Calculated properties

La₂Au₃Al₄Ge (P4̄m2, tetragonal) / r2SCAN / mean interband ε2 from 800 to 2500 nm: 33
Nb₃SnH₂ (Ama2, orthorhombic) / r2SCAN / colour CIELAB (L*): 81 / colour CIELAB (a*): -1 / colour CIELAB (b*): 1 / colour CIELAB (C*): 1
SrLaCuRuO₆ (Pc, monoclinic) / r2SCAN+U / field gradient Vzz (Sr): -4.89 ×10²¹ V/m² / field gradient's asymmetry (Sr): 0.53 / quadrupole coupling size (Sr): 36.1 MHz / highest NQR line (Sr): 5.87 MHz / field gradient Vzz (La): -10.8 ×10²¹ V/m² / field gradient's asymmetry (La): 0.50
Rh₂WGa (P4/mmm, tetragonal) / r2SCAN / states at Fermi level with spin-orbit coupling: 0.34 per eV per atom
BaPtRhO6 (P312) / r2SCAN + spin-orbit coupling / orbital moments (spins along c, Pt): 0.047 μB / orbital moments (spins along c, Rh): 0.071 μB / orbital moments (spins along c, O): 0.013 μB / orbital moments (spins along [1 −1 0], Pt): 0.072 μB / orbital moments (spins along [1 −1 0], Rh): 0.080 μB / orbital moments (spins along [1 −1 0], O): 0.015 μB
NH₄CaBr₃ (P2₁, monoclinic) / r2SCAN+rVV10 / energy above hull: 0.0 meV/atom / cohesive energy: 3.48 eV/atom / density: 3.05 g/cm³
Fe₂Ni₆Ga (C2/m, monoclinic) / r2SCAN / plasma frequency: 5.48 eV / rms Fermi velocity: 4.15 ×10⁵ m/s / resistivity times mean free path: 10.5 ×10⁻¹⁶ Ω m² / lowest plasma frequency: 5.26 eV / highest plasma frequency: 5.62 eV / resistivity times mean free path along best axis: 8.94 ×10⁻¹⁶ Ω m²
Mg₂Co₃Ga (R3̄m, rhombohedral) / r2SCAN (remark: metallic, and in good metals electrons carry most of the heat) / bulk over shear modulus: 1.71 / longitudinal sound speed: 5.97 km/s / transverse sound speed: 3.42 km/s / mean sound speed: 3.80 km/s / Debye temperature: 470 K / minimum lattice thermal conductivity: 1.2 W/(m K)
Sr₂Pt₄InSn₃ (P4̄m2, tetragonal) / r2SCAN / wavelength (dip in reflectance): 650 nm / reflectance (dip in reflectance): 59 %
Ni(UO₂)₂(PO₄)₂·12H₂O (P1̄, triclinic) / r2SCAN+U+rVV10 / field gradient Vzz (Ni): -1.19 ×10²¹ V/m² / field gradient's asymmetry (Ni): 0.77 / quadrupole coupling size (Ni): 4.67 MHz / highest NQR line (Ni): 2.55 MHz / field gradient Vzz (P): 0.37 ×10²¹ V/m² / field gradient's asymmetry (P): 0.45
HoAgPb (P6₃mc, hexagonal) / r2SCAN / states at the Fermi level: 0.13 per eV per atom
C₁₉H₂₄N₄O₂ (P1, triclinic) / r2SCAN+rVV10 / bulk over shear modulus: 2.41 / longitudinal sound speed: 3.96 km/s / transverse sound speed: 2.04 km/s / mean sound speed: 2.29 km/s / Debye temperature: 333 K / minimum lattice thermal conductivity: 1.1 W/(m K)